First-principles data

Task: estimate the r2SCAN molecular dynamics result for the recoil ejection of Cl from the surface of (111)-oriented aluminum with 3.6 × 10¹⁴ chlorine atoms/cm² added to its bare surface (Cl recoil perpendicular to and away from the surface, outermost site, 1 Cl–Al surface bond, cell area 0.83 nm², 0 K) (remark: this method missed its lab check on differences between elements' cohesive energies; from the kinematics of one elastic head-on hit from behind, so not a sputtering threshold).
Answer: E_min for He ions to deliver the threshold recoil 11.0 eV, E_min for Ne ions to deliver the threshold recoil 4.36 eV, E_min for Ar ions to deliver the threshold recoil 4.04 eV, E_min for Kr ions to deliver the threshold recoil 4.82 eV, E_min for Xe ions to deliver the threshold recoil 6.01 eV and lowest primary electron energy able to impart the threshold recoil 61.4 keV